Task: estimate the DFT (PBEsol) result for TlAcSe₂ (space group R3̄m).
Answer: directional harmonic mean hole mass ⟨1/mh*⟩⁻¹ 0.294 m0, shear modulus (VRH average) 18.94 GPa, polycrystalline Young's modulus (Hill) 48.69 GPa, C11 67.81 GPa and C12 23.47 GPa

Q: What does PBEsol+D3(BJ) give for the (010) surface of CsGaCl3 (space group P-1) (13.3 Å film) (remark: doubtful: it includes the strain energy of another functional's geometry)?
A: The E_surf is 0.19 J m-2.

Task: estimate the PET-OMAD-S (machine-learned potential) result for a neutral vacancy on the In sublattice in InPd₂O₄ (space group I4₁/a) (28-atom cell, from the pure elements).
Answer: formation energy 6.85 eV

Task: estimate the HSE12s result for the GaNi₂Sc (110) surface (space group Fm3̄m) (6.3 Å film) (remark: doubtful: it includes the strain energy of another functional's geometry).
Answer: E_surf 1.49 J m-2

Q: What does EAM (force field) give for CoPd3 (space group P4/mmm)?
A: The average volume per atom is 14.0 Å3/atom.

Q: What does PET-MAD-S 1.6 (machine-learned potential) give for In substituting for Al (next to 3 As and 1 Sb) in Ga2Al3As2Sb3 (space group R3m) (1 in 12)?
A: The substitution energy is 0.19 eV.

Q: What does DFT (PBEsol) give for the RhSbS (001) surface (space group P2₁3) (6.0 Å film)?
A: The E_surf is 1.07 J m-2.

Q: What does optB88-vdW give for the AgPS (100) surface (space group Pnma) (17.7 Å film) (remark: doubtful: it includes the strain energy of another functional's geometry)?
A: The E_surf is 0.41 J m-2.